InSnSb (space group P3m1) by the bands' velocities (r2SCAN, with PBEsol's spin-orbit correction) → plasma frequency (r2SCAN, with any SOC correction) 5.91 eV
orthorhombic SiS2 (space group No. 72) by r2SCAN+rVV10 → magnetic moment per atom 0.00 μ_B/atom
Sc4ZnAl3 (space group R-3m), (10-11) surface by DFT-r2SCAN → specific surface energy 1.62 J m⁻²
Ti3N2 (space group No. 167) by DFT-PBEsol → ΔHf -1.63 eV per atom